Si dangling bond (backed by two N and one O) with added SH near the interface of Si4O5N2 on Si(001), 1.9 Å deep in a-Si4O5N2, measured from interface 1 | r²SCAN (remark: one site in one model; the site was built around H, so may be tight; a lower structure may be missing; not checked against measurements) | SH-radical binding energy (bound if >0), q = 0 before and after binding: 3.48 eV | binding energy (positive if bound) relative to a free SH radical (Fermi level at the VBM of Si): 2.79 eV | binding energy (positive if bound) relative to a free SH radical (Fermi level at mid-gap of Si): 3.17 eV | binding energy (positive if bound) relative to a free SH radical (Fermi level at the CBM of Si): 3.48 eV
O vacancy decorated with SH near the interface of amorphous HfO2 on amorphous In2O3, 0.6 Å deep in a-In2O3, measured from interface 1 | HSE06 (remark: one site in one model; the passivant doesn't stay bonded at the defect; not checked against measurements) | SH-radical binding energy (bound if >0), q = +1 before and after binding: 3.01 eV
O vacancy decorated with SH near the interface of amorphous Al2O3 on amorphous InGaZnO4, 0.2 Å deep in a-InGaZnO4, measured from interface 1 | HISS (remark: one site in one model; a lower structure may be missing; the passivant doesn't stay bonded at the defect; not checked against measurements) | SH-radical binding energy (bound if >0), q = +2 before and after binding: 0.99 eV | energy gain upon attaching a gas-phase SH radical (E_F − E_VBM = 0 in amorphous InGaZnO4): 5.39 eV | binding energy relative to an isolated SH radical (positive if bound) with the Fermi level at midgap of amorphous InGaZnO4: 2.43 eV
SiO2/Si(001), Si dangling bond (backed by three Si, a model of the Pb1 centre) with added SH near the interface, 0.7 Å from interface 2 on the Si side | HSE06 (remark: one site in one model; the site was built around H, so may be tight; a lower structure may be missing; not checked against measurements) | SH-radical binding energy (bound if >0), q = 0 before and after binding: 2.68 eV | binding energy (positive if bound) relative to a free SH radical (Fermi level at the VBM of Si): 2.68 eV | binding energy (positive if bound) relative to a free SH radical (Fermi level at mid-gap of Si): 2.68 eV | binding energy (positive if bound) relative to a free SH radical (Fermi level at the CBM of Si): 2.51 eV
Si dangling bond (backed by two Si and one O) with added SH near the interface of HfO2/SiO2 on Si(001), distance from interface 1 0.6 Å, within Si, upper (001) face adjoining SiO2 | r²SCAN (remark: one site in one model; the site was built around H, so may be tight; a lower structure may be missing; not checked against measurements) | SH-radical binding energy (bound if >0), q = 0 before and after binding: 2.93 eV | binding energy (positive if bound) relative to a free SH radical (Fermi level at the VBM of Si): 2.82 eV | binding energy (positive if bound) relative to a free SH radical (Fermi level at mid-gap of Si): 2.93 eV | binding energy (positive if bound) relative to a free SH radical (Fermi level at the CBM of Si): 2.93 eV
Si dangling bond (backed by three O) with added SH near the interface of SiO2 on the polar faces of 4H-SiC, in a-SiO2 4.6 Å from interface 1, the Si-face 4H-SiC(0001)/a-SiO2 interface | HSE06 (remark: one site in one model; the site was built around H, so may be tight; a lower structure may be missing; not checked against measurements) | SH-radical binding energy (bound if >0), q = 0 before and after binding: 3.66 eV | binding energy (positive if bound) relative to a free SH radical (Fermi level at the VBM of 4H-SiC): 1.60 eV | binding energy (positive if bound) relative to a free SH radical (Fermi level at mid-gap of 4H-SiC): 3.16 eV | binding energy (positive if bound) relative to a free SH radical (Fermi level at the CBM of 4H-SiC): 3.63 eV
Si dangling bond (backed by three Si) with added SH near the interface of HfO2 on Si(001), distance from interface 1 0.6 Å, within Si, upper (001) face adjoining HfO2 | r²SCAN (remark: one site in one model; the site was built around H, so may be tight; a lower structure may be missing; not checked against measurements) | SH-radical binding energy (bound if >0), q = 0 before and after binding: 2.26 eV | binding energy (positive if bound) relative to a free SH radical (Fermi level at the VBM of Si): 2.26 eV | binding energy (positive if bound) relative to a free SH radical (Fermi level at mid-gap of Si): 2.26 eV | binding energy (positive if bound) relative to a free SH radical (Fermi level at the CBM of Si): 2.13 eV
near-interfacial (V_O + SH) defect in a-SiO2/a-InGaZnO4 heterostructure model 2, 1.2 Å deep in a-InGaZnO4, measured from interface 1 | HISS (remark: one site in one model; the defect moves or rebonds away from this site; a nearby site is lower; a lower structure may be missing; the passivant doesn't stay bonded at the defect; includes a wider rearrangement of the stack; not checked against measurements) | energy gain upon attaching a gas-phase SH radical (E_F − E_VBM = 0 in amorphous InGaZnO4): 0.62 eV | binding energy relative to an isolated SH radical (positive if bound) with the Fermi level at midgap of amorphous InGaZnO4: 2.40 eV